First-principles data

At the TASK level, a Si vacancy near the interface of SiO2 on 4H-SiC(11-20) (2.3 Å into the 4H-SiC from interface 1, at a site bonded to 4 C) (remark: one site in one model; the defect moves or rebonds away from this site; its rebonding leaves an atom further out short of a bond; the same calculation in HSE06 missed its lab check) shows a transition level above valence band of 4H-SiC (+2/+1) of 0.84 eV.